Computed values

We ran RPBE//rev-vdW-DF2 on the reaction Al(EtCp)* → Al* + (EtCp)* on Al/Ni-terminated NiAl(110) and found that its activation barrier from the adsorbed reactant is 2.36 eV and its energy of the transition state relative to the gas-phase reactant is 0.70 eV.